Computed values

formula, space group, system, method, remark, result
4H-SiC, P63mc, "Ru on C's site, 4H polytype, quasi-cubic (k) C site, neutral, 1e20 defects/cm³", HSE06 (partly with r²SCAN force constants) + T-matrix and Boltzmann transport, "the same calculation in r2SCAN missed its lab check; from a small supercell, whose images affect the defect strongly; rough, as it relaxed to another structure than r2SCAN's; that move may be an artifact of one k-point", mean phonon-defect scattering rate from the mass change alone (2 THz) 0.90 ns⁻¹; mean phonon-defect scattering rate from the mass change alone (3 THz) 6.5 ns⁻¹; mean phonon-defect scattering rate from the mass change alone (4 THz) 39 ns⁻¹; mean phonon-defect scattering rate from the mass change alone (6 THz) 370 ns⁻¹; mean phonon-defect scattering rate from the mass change alone (8 THz) 89 ns⁻¹; mean phonon-defect scattering rate from the mass change alone (12 THz) 72 ns⁻¹
wurtzite ZnO, P63mc, "Cr on Zn's site, charge +2, 2 unpaired electrons, no free-carrier scattering, 1e20 defects/cm³", PBEsol (partly with r²SCAN force constants) + T-matrix and Boltzmann transport, the same calculation in r2SCAN missed its lab check on dopants that give free carriers; leaves out scattering by the defect's spin or reorientation; the longest shear waves are probably too slow, mean phonon-defect scattering rate from the mass change alone (0.5 THz) 0.00053 ns⁻¹; mean phonon-defect scattering rate from the mass change alone (1 THz) 0.0080 ns⁻¹